First-principles data

With rev-vdW-DF2, we obtain for solid Cr(C9H10S)(CO)3 (C9H10S has SMILES CC1SCc2ccccc21) (molecular crystal, space group P21, 2 formula units per primitive cell) (remark: this method missed its lab check on differences between like compounds; this functional's sublimation energies depend on the pseudopotentials) a sublimation energy at 0 K without ZPE of 119.6 kJ/mol, a ΔH_sub(298 K) of 114.1 kJ/mol, a negative of the intermolecular lattice energy of 123.6 kJ/mol and a conformational energy change from the in-crystal to the relaxed gas-phase geometry of -4.0 kJ/mol.
With rev-vdW-DF2, we obtain for solid C6H14S2Te (SMILES CC(C)S[Te]SC(C)C) (molecular crystal, space group P-1, 2 formula units per primitive cell) (remark: this method missed its lab check on differences between like compounds; this functional's sublimation energies depend on the pseudopotentials) a sublimation energy at 0 K without ZPE of 110.6 kJ/mol, a ΔH_sub(298 K) of 106.4 kJ/mol, a negative of the intermolecular lattice energy of 124.2 kJ/mol and a conformational energy change from the in-crystal to the relaxed gas-phase geometry of -13.5 kJ/mol.
Calculations on solid Er(C2H12B2N)3(thf) (C2H12B2N has SMILES [BH3-][N+]([BH3-])(C)C) (molecular crystal, space group Pca21, 8 formula units per primitive cell, an ordered model of a disordered crystal) with r2SCAN+rVV10//rev-vdW-DF2 (remark: the same calculation in rev-vdW-DF2 missed its lab check on differences between like compounds) yield a sublimation energy at 0 K without ZPE of 134.7 kJ/mol and a heat of sublimation at 298 K (approximated as static energy − 2RT) of 129.7 kJ/mol.
Calculations on solid C20H44Cl2N4Si2 (SMILES CC(C)(C)N1CCN(C(C)(C)C)[Si]1(Cl)[Si]1(Cl)N(C(C)(C)C)CCN1C(C)(C)C) (molecular crystal, space group P21/c, 4 formula units per primitive cell) with PBE0-D4//rev-vdW-DF2 (remark: the same calculation in rev-vdW-DF2 missed its lab check on differences between like compounds) yield a sublimation energy at 0 K without ZPE of 116.7 kJ/mol, a heat of sublimation at 298 K (approximated as static energy − 2RT) of 111.8 kJ/mol and a DFT-D4 dispersion term in the electronic sublimation energy of 137.1 kJ/mol.
Calculations on solid Bi2(Et)4Te (molecular crystal, space group P43212, 4 formula units per primitive cell) with rev-vdW-DF2 (remark: this method missed its lab check on differences between like compounds; this functional's sublimation energies depend on the pseudopotentials) yield a sublimation energy at 0 K without ZPE of 138.9 kJ/mol, a ΔH_sub(298 K) of 135.4 kJ/mol, a negative of the intermolecular lattice energy of 167.4 kJ/mol and a conformational energy change from the in-crystal to the relaxed gas-phase geometry of -28.4 kJ/mol.
With r2SCAN-D4//rev-vdW-DF2, we obtain for solid Os(C8H10O)(acac)2 (C8H10O has SMILES C1=CC2CC=CC(C1)O2) (molecular crystal, space group P-1, 2 formula units per primitive cell, hypothetical packing copied from the Ru analogue) (remark: the same calculation in rev-vdW-DF2 missed its lab check on differences between like compounds) a sublimation energy at 0 K without ZPE of 134.3 kJ/mol, a ΔH_sub(298 K) of 128.1 kJ/mol and a DFT-D4 dispersion term in the electronic sublimation energy of 86.7 kJ/mol.
With r2SCAN-D4//rev-vdW-DF2, we obtain for solid Os(C5Me5)(C11H11) (C11H11 has SMILES Cc1ccc(C)[c-]2cccc12) (molecular crystal, space group P21/c, 4 formula units per primitive cell, hypothetical packing copied from the Ru analogue) (remark: the same calculation in rev-vdW-DF2 missed its lab check on differences between like compounds) a sublimation energy at 0 K without ZPE of 109.8 kJ/mol, a heat of sublimation at 298 K (approximated as static energy − 2RT) of 104.8 kJ/mol and a DFT-D4 dispersion term in the electronic sublimation energy of 77.8 kJ/mol.
With PBE0-D4//rev-vdW-DF2, we obtain for the sublimation 1/2 Mn2(C9H20N3)2(hmds)2(s) → MnC15H38N4Si2(g) (C9H20N3 has SMILES CCN(CC)C(=[N-])N(CC)CC) (molecular crystal, space group P-1, 2 formula units per primitive cell) (remark: the same calculation in rev-vdW-DF2 missed its lab check on differences between like compounds; the crystal's bond lengths may be wrong, to judge by measurements) a sublimation energy at 0 K without ZPE of 208.5 kJ/mol and a heat of sublimation at 298 K (approximated as static energy − 2RT) of 203.5 kJ/mol.
Calculations on solid Ti(C13H21)2H (C13H21 has SMILES Cc1c(C)c(C)[c-](C(C)(C)C)c1C) (molecular crystal, space group P-1, 4 formula units per primitive cell, an ordered model of a disordered crystal) with r2SCAN-D4//rev-vdW-DF2 (remark: the same calculation in rev-vdW-DF2 missed its lab check on differences between like compounds) yield a sublimation energy at 0 K without ZPE of 118.9 kJ/mol, a heat of sublimation at 298 K (approximated as static energy − 2RT) of 113.9 kJ/mol and a DFT-D4 dispersion term in the electronic sublimation energy of 86.7 kJ/mol.
With r2SCAN+rVV10//rev-vdW-DF2, we obtain for solid Gd(C11H21Si2)3 (C11H21Si2 has SMILES C[Si](C)(C)c1cc[c-]([Si](C)(C)C)c1) (molecular crystal, space group P21/c, 4 formula units per primitive cell, hypothetical packing copied from the Y analogue) (remark: the same calculation in rev-vdW-DF2 missed its lab check on differences between like compounds) a sublimation energy at 0 K without ZPE of 177.9 kJ/mol and a heat of sublimation at 298 K (approximated as static energy − 2RT) of 172.9 kJ/mol.
Calculations on solid Sm(hfac)3(C3H4N2)2 (C3H4N2 has SMILES c1cn[nH]c1) (molecular crystal, space group P21/c, 4 formula units per primitive cell) with r2SCAN-D4//rev-vdW-DF2 (remark: the same calculation in rev-vdW-DF2 missed its lab check on differences between like compounds) yield a sublimation energy at 0 K without ZPE of 146.1 kJ/mol, a heat of sublimation at 298 K (approximated as static energy − 2RT) of 141.2 kJ/mol and a DFT-D4 dispersion term in the electronic sublimation energy of 94.9 kJ/mol.
Calculations on solid In(C13H30N3S)(Me)2 (C13H30N3S has SMILES CC(C)(C)N=S(C)(=NC(C)(C)C)[N-]C(C)(C)C) (molecular crystal, space group P21/c, 8 formula units per primitive cell, hypothetical packing copied from the Al analogue, an ordered model of a disordered crystal) with r2SCAN-D4//rev-vdW-DF2 (remark: the same calculation in rev-vdW-DF2 missed its lab check on differences between like compounds; the real compound may be bridged, and far less volatile) yield a sublimation energy at 0 K without ZPE of 99.1 kJ/mol, a heat of sublimation at 298 K (approximated as static energy − 2RT) of 94.1 kJ/mol and a DFT-D4 dispersion term in the electronic sublimation energy of 69.1 kJ/mol.
Calculations on solid Sn(S2CNEt2)4 (molecular crystal, space group C2/c, 2 formula units per primitive cell) with PBE0-D4//rev-vdW-DF2 (remark: the same calculation in rev-vdW-DF2 missed its lab check on differences between like compounds) yield a sublimation energy at 0 K without ZPE of 225.5 kJ/mol, a ΔH_sub(298 K) of 221.4 kJ/mol and a DFT-D4 dispersion term in the electronic sublimation energy of 228.3 kJ/mol.
Calculations on the sublimation In2(C8H15N2)2(Et)4(s) → In2(C8H15N2)2(Et)4(g) (C8H15N2 has SMILES CCC(C)N=C1CCC[N-]1) (molecular crystal, space group P21/c, 2 formula units per primitive cell, hypothetical packing copied from the Al analogue) with r2SCAN+rVV10//rev-vdW-DF2 (remark: the same calculation in rev-vdW-DF2 missed its lab check on differences between like compounds; the real compound may be bridged, and far less volatile) yield a sublimation energy at 0 K without ZPE of 172.2 kJ/mol and a heat of sublimation at 298 K (approximated as static energy − 2RT) of 167.3 kJ/mol.
With PBE0-D4//rev-vdW-DF2, we obtain for the sublimation Ti2(thd)2(OiPr)6(s) → Ti2(thd)2(OiPr)6(g) (molecular crystal, space group P-1, 1 formula unit per primitive cell, hypothetical packing copied from the Hf analogue, an ordered model of a disordered crystal) (remark: the same calculation in rev-vdW-DF2 missed its lab check on differences between like compounds) a sublimation energy at 0 K without ZPE of 160.8 kJ/mol, a ΔH_sub(298 K) of 158.9 kJ/mol and a DFT-D4 dispersion term in the electronic sublimation energy of 196.7 kJ/mol.
Calculations on the sublimation 1/2 Os2(C5Me5)2H4(s) → OsC10H17(g) (molecular crystal, space group P2/c, 2 formula units per primitive cell) with rev-vdW-DF2 (remark: this method missed its lab check on differences between like compounds; this functional's sublimation energies depend on the pseudopotentials) yield a sublimation energy at 0 K without ZPE of 324.8 kJ/mol and a ΔH_sub(298 K) of 318.2 kJ/mol.
With rev-vdW-DF2, we obtain for solid Ga(C9H16NO2)3 (C9H16NO2 has SMILES CCOCCN=C(C)C=C(C)[O-]) (molecular crystal, space group P21/c, 4 formula units per primitive cell) (remark: this method missed its lab check on differences between like compounds; this functional's sublimation energies depend on the pseudopotentials) a sublimation energy at 0 K without ZPE of 171.5 kJ/mol, a heat of sublimation at 298 K (approximated as static energy − 2RT) of 166.5 kJ/mol, a negative of the intermolecular lattice energy of 186.6 kJ/mol and a conformational energy change from the in-crystal to the relaxed gas-phase geometry of -15.1 kJ/mol.
With r2SCAN+rVV10//rev-vdW-DF2, we obtain for solid Cr(tmeda)(BH4)2 (molecular crystal, space group C2/c, 2 formula units per primitive cell) (remark: the same calculation in rev-vdW-DF2 missed its lab check on differences between like compounds) a sublimation energy at 0 K without ZPE of 159.8 kJ/mol and a ΔH_sub(298 K) of 153.2 kJ/mol.
With rev-vdW-DF2, we obtain for the sublimation Ag3(C5HF6N2)3(s) → Ag3(C5HF6N2)3(g) (C5HF6N2 has SMILES FC(F)(F)c1cc(C(F)(F)F)[n-]n1) (molecular crystal, space group P-1, 2 formula units per primitive cell, an ordered model of a disordered crystal) (remark: this method missed its lab check on differences between like compounds; this functional's sublimation energies depend on the pseudopotentials) a sublimation energy at 0 K without ZPE of 163.6 kJ/mol, a ΔH_sub(298 K) of 158.5 kJ/mol, a negative of the intermolecular lattice energy of 182.4 kJ/mol and a conformational energy change from the in-crystal to the relaxed gas-phase geometry of -18.9 kJ/mol.